Within r2SCAN+rVV10//rev-vdW-DF2, Mo adatoms on Mo(321) (simulation cell of 1.11 nm² in the surface plane) (remark: not checked against measurements; lies above a mixture of thinner and denser layers in rev-vdW-DF2) is found to have an E_form per adsorbate (mean, 3.6 nm⁻², μ_Mo = bulk Mo) of 0.11 eV, an E_form per adsorbate (mean, 7.2 nm⁻², μ_Mo = bulk Mo) of 0.04 eV, an E_form per adsorbate (mean, 9.0 nm⁻², μ_Mo = bulk Mo) of 0.05 eV and an E_form per adsorbate (mean, 12.6 nm⁻², μ_Mo = bulk Mo) of 0.03 eV.